DFT results

| crystal | space group | functional | computed electronic band gap [eV] | experiment |
|---|---|---|---|---|
| aluminum orthophosphate | P21 | PBE | 5.42 | AlPO4 (phase not stated): optical gap 8.1 eV |
| CsRbSnClI5 | Imm2 | PBE | 0.20 | - |